Simulation summary

Calculations on a Bi dopant on a Fe site in Ba2FeWO6 [Fm-3m] (1/4 substitution) with r2SCAN+rVV10 (remark: doubtful: the run may have ended in a false, metastable or unconverged electronic or spin state) yield an average DOS within approximately ±0.4 eV of the Fermi level of 0.147 states/eV per atom and a spin polarization around the Fermi energy of -98.54 %.